Computed values

| Crystal | Space group | Case | Functional | Remark | Result |
|---|---|---|---|---|---|
| NaReSiO6 | C2/c, no. 15 | - | r2SCAN meta-GGA | - | energy of formation -2.3 eV/atom |
| Ti2RuSi | P31m, no. 157 | - | r2SCAN meta-GGA | - | net moment 0.0 μB/atom |
| Fe6CoRh5 | Immm | (132) surface | r2SCAN meta-GGA | - | surface energy 2.1 J/m2 |
| SrRh2Ge4 | Pnma, no. 62 | - | r2SCAN meta-GGA | - | calculated band gap 0.0 eV |
| AlGe4 | Pmm2, no. 25 | - | r2SCAN meta-GGA | - | energy of formation 0.1 eV/atom |
| Hf2Nb2Fe4Ge3Si4 | I4/mmm | - | r2SCAN meta-GGA | - | bulk modulus 170 GPa |
| CeMnFeB6 | Pmmm | - | r2SCAN meta-GGA | - | shear modulus 194.1 GPa; Young's modulus 446 GPa |
| Cu3Ge2Os2O12 | Pn-3, no. 201 | - | r2SCAN+U | - | bulk modulus 242 GPa |
| Au2SbSe3 | P-1, no. 2 | - | r2SCAN+rVV10 | - | net moment 0.0 μB/atom |
| Ga2GeO5 | P21/c, no. 14 | spin-unpolarized | r2SCAN meta-GGA | - | volume 11 Å³/atom |
| Al2B | R-3m, no. 166 | - | r2SCAN meta-GGA | - | energy of formation 0.0 eV/atom |
| Ag2SeO3 | P21/c, no. 14 | - | r2SCAN+rVV10 | - | shear modulus 9 GPa; Young's modulus 27 GPa |
| ordered In0.5Al1.5O3 | C2/c, no. 15 | - | HSE06 hybrid DFT | - | calculated least direct gap 5.16 eV; density 4.64 g/cm³ |
| LaNbF7 | Pmmm, no. 47 | - | r2SCAN+rVV10 | the magnetic order is undecided | largest atomic moment 0.49 μB; magnetisation 0.08 T; size of the spin polarisation at Fermi level 100 %; lead of parallel spins over the best other order 0.0 meV per magnetic atom |
| MnFe2Ge2 | Pmma, no. 51 | - | r2SCAN meta-GGA | - | largest atomic moment 3.51 μB; magnetisation 0.00 T; size of the spin polarisation at Fermi level 0.00 %; lead of parallel spins over the best other order -28 meV per magnetic atom |
| Nd2Tb4O8(O2) | P2/m | - | r2SCAN+rVV10 | - | energy of formation -3.6 eV/atom |
| Cu2TiO4 | C2/m, no. 12 | - | r2SCAN+U | - | net moment 0.0 μB/atom |
| NiMnPtO5 | Cc, no. 9 | - | r2SCAN+U | - | calculated least direct gap 0.56 eV |
| Zr2NiAs2 (10-12) | P63/mmc, no. 194 | spin-unpolarized | r2SCAN meta-GGA | - | work function 3.8 eV |
| BiRuO4 | P1, no. 1 | - | HSE06 hybrid DFT | - | calculated band gap 1.8 eV |
| Sr3PtTe4 | C2/m, no. 12 | - | r2SCAN meta-GGA | - | volume 35 Å³/atom |
| La2ZrO5 | C2/c | - | r2SCAN meta-GGA | - | volume 15 Å³/atom |
| LaMg3N3 | R-3m, no. 166 | - | r2SCAN meta-GGA | - | net moment 0.0 μB/atom |
| K3Ti2NH3OF15 | P1, no. 1 | - | r2SCAN meta-GGA | - | volume 14 Å³/atom |